compound & case & theory & remark & result \\
\hline
gaseous HfCl(NH3) & name: amminechlorohafnium & ωB97M-V//ωB97X-D3(BJ) & spin-contaminated & Hf 5d character of the vertically ionized orbital 86 %; Hf 6s character of the vertically ionized orbital 6 %; share of the vertical-ionization hole orbital not accounted for by the isolated atoms' occupied shells 8 %; r.m.s. radius of the orbital that loses an electron on vertical ionisation 1.5 Å \\
cleavage of the Si–O bond in the Zr silicate model cluster Si(OH)3-OZr(OH)3 by aqueous HF in the presence of H3O⁺ & associative reaction path, 1 M etchant as a preformed complex, 3 added explicit waters & ωB97M-V/SMD//B3LYP-D4 & this method missed its lab check; includes the metal's uptake of water; the metal may hold too few waters; forms with a further bridge, which can be much lower, were left out & ΔEel(separated reactants → reactant complex) -174.1 kJ mol⁻¹; electronic energy of TS1 (Si–F bond formation) relative to the isolated reactants -142.9 kJ mol⁻¹; electronic energy of intermediate 1 (adduct) referenced to the infinitely separated reactants -161.5 kJ mol⁻¹; ΔE(TS2, 3 H transfers) relative to separated reactants -122.6 kJ mol⁻¹; electronic energy change on forming the second intermediate (an adduct) from the isolated reactants -168.6 kJ mol⁻¹; electronic energy change from the separated reactants to transition state 3 (Si-O bond dissociation) -143.0 kJ mol⁻¹ \\
amorphous In-Ga-Zn oxide (In:Ga:Zn = 4:1:1) & Zn atom (bonded to 4 O; 3.74 Å from the defect) at an O vacancy (charge +2; the missing O was bonded to 1 In, 1 Ga and 2 Zn; nearest metals In at 2.3 Å, Zn at 2.4 Å, Zn at 2.5 Å, Ga at 3.1 Å and Zn at 3.2 Å) & LAK on r2SCAN geometries & such values missed their lab check; a learned potential made the glass; includes a lasting rearrangement of the glass & C_Q(⁶⁷Zn) 29.7 MHz \\
unimolecular gas-phase decomposition of the rearranged MoCl5(OH) monocation to MoCl4(OH) + Cl⁺ & - & ωB97M-V//ωB97X-D3(BJ) & not checked against measurements & ΔE_diss(0 K) 5.24 eV \\